Calculated properties

## chalcopyrite-type ZnSiP2, uniaxially strained by -2% along [110]
HSE06 results
calculated band gap: 2.07 eV
lab value: unstrained ZnSiP2 (I-42d): band gap = 2.14 eV (124 K, pseudodirect or indirect, weak, E perpendicular to c, possibly defect-related, absorption)

## CaSiN2 [I-42d, No. 122]
PET-MAD-S 1.6 (machine-learned potential) results
arithmetic mean of the Voigt and Reuss shear moduli: 73.11 GPa
E_VRH: 187.3 GPa
single-crystal elastic constant C11: 338.1 GPa
single-crystal elastic constant C12: 64.37 GPa
single-crystal elastic constant C13: 112.8 GPa
single-crystal elastic constant C33: 135.2 GPa

## RbAlPH [P63mc], -1.5% biaxial strain in the (0001) plane
HSE06 results
calculated band gap: 2.88 eV

## CsAsF4 [C2, No. 5]
PBEsol results
static εr: 6.8

## ordered K0.2Na0.8I [R-3m, No. 166]
PBEsol results
calculated minimum direct energy gap: 3.596 eV

## rock-salt BaTe [Fm-3m, No. 225], biaxially strained by +1.5% in the (001) plane, cell otherwise fixed
HSE06 results
calculated band gap: 2.39 eV

## CdAsO2Cl [P21/m]
r²SCAN+D4 results
lowest optical phonon frequency at Γ (imaginary shown as negative): -214.7 cm⁻¹
relative permittivity εr (electronic contribution, averaged over directions): 4.112
zero-frequency electronic refractive index (directional average): 2.028

## C38-type MnAlGe, (110) plane strained biaxially by +1%
r2SCAN results
remark: without LO-TO splitting
top zone-centre optical mode: 331 cm⁻¹

## ordered Ba0.25Sr0.5Ca0.25Se0.25S0.75 [Pm, No. 6]
SG4 results
remark: doubtful: it includes the strain energy of another functional's geometry
mixing energy relative to BaSr2CaSe4 and BaSr2CaS4 in the P2/m structure: 11.19 meV/atom

## Sc3In2GaN6 [P2/m]
TASK results
calculated band gap: 1.38 eV

## ScAgCuAl [F-43m, No. 216]
HSE06 results
remark: without LO-TO splitting
top zone-centre optical mode: 254 cm⁻¹

## W3Si2 [P4/mbm, No. 127]
r2SCAN results
ΔHf: 0.03 eV atom⁻¹